We ran HSE06 on Sn-site Al in rutile SnO₂ (charge 0, spin 1/2, about C2v symmetry, nucleus: Sn with 6 O at 2.07 to 2.10 Å, 3.67 Å from the atom with the most spin, mean of 2 alike) (remark: the isotropic part lacks core polarization) and found that its smallest-magnitude principal value of the ¹¹⁹Sn hyperfine tensor is 21.6 MHz, its A(¹¹⁹Sn) principal value (middle in magnitude) is 22.7 MHz and its largest-magnitude principal value of the ¹¹⁹Sn hyperfine tensor is 23.0 MHz. When Sn on Si's site next to interstitial C in diamond cubic Si in Fd-3m (charge -1, spin 1/2, about Cs symmetry, nucleus: Sn with 4 Si at 2.55 to 2.63 Å, part of the defect, 3.24 Å from the atom with the most spin) is calculated with HSE06 (remark: probably depends on the cell's size; the isotropic part lacks core polarization), the smallest-magnitude principal value of the ¹¹⁹Sn hyperfine tensor is -478 MHz, the A(¹¹⁹Sn) principal value (middle in magnitude) is -534 MHz and the largest-magnitude principal value of the ¹¹⁹Sn hyperfine tensor is -568 MHz.